CaCu2O3 in Pmmn, Sr substituting for Ca, 1 in 8 by HSE06 (remark: doubtful: it relaxed to a cell whose proportions differ from the given one's by over 8%) => substitution energy -0.27 eV
InAsS4 in I-4, P substitutional on As (P(As)), 1 in every 5 substituted by PET-OMat-S+D3(BJ) (machine-learned potential) => substitution energy -1.13 eV
ordered Sn0.1875Si0.3125Ge0.5 in Pm, Ga substitutional on Si (Ga(Si)) (site 3 of 5), 1 in every 10 substituted by PET-OMAD-S (machine-learned potential) => substitution energy -0.21 eV
Zr4PtGa in I422, Y substitutional on Zr (Y(Zr)), 1 in every 16 substituted by PBEsol => substitution energy 0.41 eV
SrCu2AsSb in P4/nmm, Sn substitutional on Sb (Sn(Sb)), 1 in every 8 substituted by SevenNet-l3i5 (machine-learned potential) => substitution energy 0.28 eV
ordered Ge1.5Si5.5C in P1, B substitutional on C (B(C)) (next to 4 Si), 1 in every 4 substituted by PBEsol => substitution energy -0.96 eV
Sn5Ge2Si5 in P1, Tl substitutional on Sn (Tl(Sn)) (site 1 of 5), 1 in every 10 substituted by LDA (remark: doubtful: it includes the strain energy of another functional's geometry) => substitution energy 0.84 eV
Ca2Cu3Ga2 in C2/m, Zn substitutional on Ga (Zn(Ga)), 1 in every 8 substituted by optB88-vdW (remark: doubtful: it includes the strain energy of another functional's geometry) => substitution energy 0.25 eV